{"formula": "HfNb₂C₃", "sg": "P-3m1, #164", "xc": "r2SCAN meta-GGA", "formation enthalpy [eV per atom]": -0.80}
{"formula": "Mg2Ge2As3P", "sg": "C2", "xc": "derived from AMSET without the carriers' screening of phonons (r2SCAN's bands fitted to HSE06's, with spin-orbit coupling), and from the phonons' Boltzmann equation (r2SCAN)", "peak p-type ZT at 600 K with the lattice thermal conductivity scaled from 300 K": 0.158}
{"formula": "Zn₃Cr₃O₈", "sg": "R-3m, #166", "xc": "r2SCAN+U", "elastic modulus (E) [GPa]": 192}
{"formula": "Mg3Si9B36C", "sg": "R3m", "xc": "r2SCAN meta-GGA", "calculated min. direct gap [eV]": 1.89}
{"formula": "LaMoO₃", "sg": "Pnma, #62", "case": "temperature: 300", "xc": "r2SCAN+U", "4-phonon to total scattering rate ratio τ_4ph⁻¹/τ_tot⁻¹ for heat-carrying modes (phonon BTE, r2SCAN+U, 300 K) [%]": 7.6, "phonon mean free path at 50% cumulative lattice thermal conductivity at 300 K (BTE, r2SCAN+U) [nm]": 44.7}
{"formula": "Fe₂CuGe₂", "sg": "Pmma, #51", "xc": "r2SCAN+DMFT at 600 K with a fixed double counting", "remark": "with mostly assumed scattering", "paramagnetic DMFT electronic thermal conductivity at 600 K [W m-1 K-1]": 16.8}
{"formula": "Cu₂Al₂SeS₃", "sg": "C2, #5", "case": "carriers: holes, per-atom: 0.1", "xc": "GGA-PBEsol", "superconducting critical temperature Tc at a hole concentration of 0.1 per atom [K]": 0.0, "superconducting transition temperature from anisotropic theory with 0.1 holes per atom [K]": 0.0, "electron-phonon coupling constant λ at a doping of 0.1 holes per atom": 0.29, "ω_log at 0.1 holes/atom [meV]": 16.1}
{"formula": "Mg3Ir2P2", "sg": "Cmcm", "xc": "Ziman's formula (on r2SCAN's electron-phonon coupling, with PBEsol's spin-orbit correction)", "temperature coefficient of the phonon-limited resistivity at 300 K [% per K]": 0.369}